{"formula": "FePtPd2", "sg": "Fm-3m", "case": "external pressure of 4 GPa", "xc": "PET-OMat-S (machine-learned potential)", "volume [Å³/atom]": 14.7}
{"formula": "Na2Mg2CTe", "sg": "Pmm2", "xc": "LDA", "volume [Å³/atom]": 23.1}
{"formula": "Bi4Ge", "sg": "I4/mmm", "xc": "MACE-MPA-0 (machine-learned potential)", "volume [Å³/atom]": 29.7}
{"formula": "ZnCd2Hg3S3Te3", "sg": "Cm", "case": "(001)-plane biaxial strain: +0.5%", "xc": "Stillinger-Weber (force field)", "volume [Å³/atom]": 28.5}